First-principles data

BN in F-43m, Mg on B's site next to a vacancy of N, charge +1, spin 1/2, about C3v symmetry, nucleus: B with 4 N at 1.55 to 1.57 Å, 2.56 Å from the atom with the most spin, mean of 3 alike
functional: PBEsol on HSE06 geometries
isotropic ¹¹B hyperfine coupling a: 2.21 MHz
axial ¹¹B hyperfine coupling b (A∥ = a + 2b): 0.64 MHz
net spin on the atom (in its Voronoi cell): 0.003 electrons